Computed values

Calculations on N2O on CH3-passivated amorphous SiO2 with 4.1 Si-bound CH3 groups per square nanometre (adsorbed as the whole molecule, 0.69 per square nanometre) with RPBE-D3//r2SCAN+rVV10 (remark: not checked against measurements; one small patch, and a learned potential made the glass) yield an adsorption energy (negative if bound) of -0.30 eV.

With r2SCAN+rVV10, we obtain for the reaction Si-O + H2 → Si-H + H-O of one molecule with one Si-O bond in phosphorus-doped oxide (PSG) with 1 P per 8 Si (Si32P4O74 cell) (at one 1.63 Å bond picked for a low product, with the attacked Si bonded to 4 O, and the leaving O to 2 Si at an angle of 156° to the bond, with the molecule beside it, before it reacts) (remark: the glass is a bond-switching model) a Bader charge of the attacked Si of 3.27 e, a Bader charge of the leaving O of -1.64 e, a Bader charge of the molecule's attacking H of 0.00 e and a Bader charge of the transferred H of 0.00 e.

With r2SCAN+rVV10, we obtain for polar orthorhombic (Pca21) Hf0.5Zr0.5O2 with Ta on 3.12% of the cation sites and N on 1.56% of the anion sites (stress-free, one quasi-random Zr16Hf15TaO63N cell) an effective coordination number of Ta of 6.5, a mean bond length of Ta of 2.057 Å, an effective coordination number of Hf of 6.8, a mean bond length of Hf of 2.133 Å, an effective coordination number of Zr of 6.7 and a mean bond length of Zr of 2.146 Å.

Calculations on the aqueous cleavage of the Si-Si bond of SiH(NH2)2-SiH3 (a cluster model of silicon-rich nitride) by OH⁻ (3 extra explicit H2O, [etchant] = 1 M, associative pathway) with LC-ωPBE-D3(BJ)/SMD//B3LYP-D4 (remark: this method missed its lab check) yield a Gibbs energy of the product complex relative to the separated reactants (25 °C) of -88.0 kJ/mol.

With RPBE//rev-vdW-DF2, we obtain for atomic Si on the mixed Al/Ir-terminated IrAl(110) surface (remark: the same calculation in rev-vdW-DF2 missed its lab check) a formation energy (against SiH4(g) and H2(g)) of -0.62 eV.

Calculations on an O vacancy near the interface of amorphous HfO2 on amorphous InGaZnO4 (6.7 Å into the amorphous InGaZnO4 from interface 2, total charge 0, reaction: the O vacancy + H2 → 2 H on its cations) with HISS + transition-state theory with a kT/h prefactor (remark: one path at one site in one model; may include a change elsewhere in the stack; the products have a lower arrangement; not checked against measurements) yield a log10 of the zero-point-corrected reverse rate per second (at 125 °C) of -0.2 and a log10 of the zero-point-corrected reverse rate per second (at 400 °C) of 5.4.

Calculations on the reaction N-H* + SiCl4 → N-SiCl3* + HCl on amorphous Si3N4 with 4.3 NH2 and 4.3 NH per nm² (1.16 nm² cell, gas at 10 Pa) with transition-state theory on HSE06-D3(BJ)//r2SCAN+rVV10 (remark: r2SCAN+rVV10 missed its lab check on sticking probabilities; its edge-sharing tetrahedra may be unusually reactive; one patch of a glass that a learned potential made; the adsorbed by-product has given its proton to another atom; the slab has a lower form) yield a log10 of the reverse rate constant in s⁻¹ (250 °C) of -1.9.

Calculations on the Σ9(11 11 -1)/(-1-11)[1-10] asymmetric tilt GB in fcc Rh with LAK + Landauer transport (remark: the same calculation in r2SCAN missed its lab check) yield a specific resistance of 0.386 fΩ m², a mean electron reflection probability (incident from the (11 11 -1) grain) of 48.1 %, a mean electron reflection probability (incident from the (-1-11) grain) of 45.7 % and a Landauer conductance per area of 1.216 ×10¹⁵ S/m².

Calculations on polar o-ZrO2 with 3.12% of the cations replaced by Ca and 1.56% of the O sites left vacant as compensation ((001) film, -3% biaxial strain, Zr31CaO63 SQS cell, homogeneous polarization switching via the tetragonal phase) with GGA-PBEsol (remark: not checked against measurements) yield a switching barrier of 34.3 meV per formula unit, an energy of the reversed state relative to the start, with the dopants left in place of 19.1 meV per formula unit and a spontaneous polarization (half the charge switched along c) of 57.9 μC/cm².

With r2SCAN with HSE06 band edges + a hydrogenic model with r2SCAN's band mass, we obtain for Br on O's site in ZnInGaO4 in R3m (on the 3a site with 1 Ga + 3 Zn neighbours at a mean 1.98 Å) (remark: the host's gap may be too narrow; this method missed its lab check) a transition level above valence band (+1/0) of 3.00 eV and a transition level below conduction band (+1/0) of 0.03 eV.

With scalar-relativistic CCSD(T), we obtain for an isolated pair of neutral Ge and Rh atoms (lowest electronic state found, classical scattering by the repulsive part of the potential, by centre-of-mass energy) (remark: not checked against measurements) a momentum-transfer cross section (at 100 eV) of 4.30 Å².

Calculations on the reaction O-H* + SiMe3(NMe2) → O-SiMe3* + HNMe2 (SiMe3(NMe2) = (dimethylamino)trimethylsilane) on OH/4H-SiC(0001) (one OH on every first-layer Si) (slab cell with a surface area of 0.98 nm²) with HSE06-D3(BJ)//r2SCAN+rVV10 (remark: not checked against measurements; on the hexagonally stacked one of this polytype's two terraces) yield a reaction energy (from the separated reactants to the adsorbed products) of -0.79 eV, a reaction energy (from the separated reactants to the separated products) of -0.43 eV and a desorption energy of the gaseous product of 0.36 eV.

Calculations on H2 adsorbed on pristine NiAl(110) (slab cell with a surface area of 0.92 nm²) with r2SCAN+rVV10 (remark: not checked against measurements) yield a molecular adsorption energy (negative if bound) of -0.08 eV.

Calculations on gaseous AsN (name: arsenic mononitride) with binary-encounter-Bethe (BEB) theory on Hartree-Fock orbitals with an ωB97M-V threshold (remark: not checked against measurements) yield a peak total electron-impact ionization cross section of 5.27 Å² and an electron energy at the peak of the ionization cross section of 67 eV.

Calculations on the reaction MoH2Cp2* + O* → MoH2(cyclo[CCHCHCHCH])(Cp)* + OH* on Mo(110) with RPBE//rev-vdW-DF2 (remark: a lower minimum lies just before the saddle) yield an activation barrier from the separately adsorbed reactants of 0.11 eV.

Calculations on one CH4 molecule in a-SiO2 (1 OH per 6 Si, Si36O75H6 supercell) (bottleneck of one cell, d(center–nearest atom) = 0.54 Å in the unperturbed host, guest–host d_min = 2.27 Å for H···O) with PBE0-D3(BJ) on r2SCAN+rVV10 geometries (remark: not checked against measurements; the glass is a bond-switching model) yield a barrier to permeation (highest point of the easiest path through the glass, relative to the free gas) of 0.90 eV and a barrier to diffusion (highest point of the easiest path through the glass, relative to the lowest site) of 1.15 eV.

Calculations on the model's 4 O atoms bonded to two Al and one Zr in the amorphous Al2O3 in a stack of interface model of orthorhombic Hf0.5Zr0.5O2(100) on a-Al2O3 with PBEsol on HSE06 geometries (remark: atoms' shifts narrowly missed their lab check; one small model of the interface; the alloy is an ordered stand-in; includes this model's interface dipole) yield a mean initial-state O 1s binding-energy shift (relative to the mean line inside the orthorhombic Hf0.5Zr0.5O2) of -0.55 eV, a lowest initial-state O 1s binding-energy shift (relative to the mean line inside the orthorhombic Hf0.5Zr0.5O2) of -0.89 eV and a highest initial-state O 1s binding-energy shift (relative to the mean line inside the orthorhombic Hf0.5Zr0.5O2) of -0.16 eV.

Calculations on the gas-phase dissociative electron attachment e⁻ + AlH2Ph → AlH2⁻ + Ph with CCSD(T)//ωB97X-D3(BJ) (remark: not checked against measurements) yield a thermochemical threshold energy at 0 K of 2.90 eV.

Calculations on H bound to the N vacancy in MoN in Pnma (H coordinated by 6 Mo) with r²SCAN yield a vibrational energy ħω of H in the fixed host (lowest of three modes) of 72 meV, a vibrational energy ħω of H in the fixed host (middle of three modes) of 93 meV and a vibrational energy ħω of H in the fixed host (highest of three modes) of 96 meV.

Calculations on the wet-etch step in which the Si-O bond of the SiGe oxide model SiF3-OGe(OH)3 is acid-hydrolyzed with aqueous H3O⁺ (3 extra explicit H2O, [etchant] = 1 M, associative pathway) with LC-ωPBE-D3(BJ)/SMD//B3LYP-D4 (remark: this method missed its lab check; the change with temperature is unreliable; probably too high, as the hydronium must stay beside the bond) yield a log10 of the Eyring rate per bond in s⁻¹ (80 °C, 1 mol/L of etchant) of 1.4 and a log10 of the Eyring rate per bond in s⁻¹ (160 °C, 1 mol/L of etchant) of 1.4.

With HSE06 on r2SCAN geometries, we obtain for an O atom (bonded to 2 In and 1 Ga; 2.95 Å from the defect) at an O vacancy (charge 0; the missing O was bonded to 2 In and 1 Ga; nearest metals Ga at 1.6 Å, In at 2.0 Å, In at 2.6 Å, In at 2.9 Å and In at 3.7 Å) in non-crystalline In-Ga oxide of metal composition In:Ga = 3:1 (remark: such values missed their lab check; a learned potential made the glass) a quadrupole coupling C_Q of ¹⁷O of 6.07 MHz.

Calculations on *CH3CH(CH3)NCHCH → *CH3C(CH3)NCHCH + *H on NiSi2(111) (Si-terminated) with r2SCAN+rVV10//rev-vdW-DF2 (remark: the same calculation in rev-vdW-DF2 missed its lab check) yield an activation barrier from the adsorbed reactant of 1.47 eV.

Calculations on cleavage of a bond to I in SiI3N(C(CH3)(NCH3))(CH3)* forming SiI2N(C(CH3)(NCH3))(CH3)* and I* on CsCl-type RuSi(110) terminated by a mixed Ru/Si layer with harmonic transition-state theory on optB88-vdW//rev-vdW-DF2 (remark: the same calculation in rev-vdW-DF2 missed its lab check on barriers) yield a log10 of the backward rate constant in s⁻¹ (300 °C, per site at unit coverages) of -8.7 and a log10 of the reaction probability per collision from the gas (300 °C) of 0.0.

With r2SCAN on r2SCAN+rVV10 geometries, we obtain for a Mo atom (in C5MoO5; bonded to 5 C, and to 2 Cu of the surface) of the adsorbed product of the step Mo(CO)6 → Mo(CO)5* + CO* on bare Cu(111) (coverage 1.14 per nm²) (remark: the product may have lower forms) a Bader charge of Mo (ground state) of 1.27 e, a Bader charge of Mo (with the core hole, counting its charge) of 0.92 e and an adsorbate's gain of Bader electrons with the core hole (which overstates the charge transfer) of 0.87.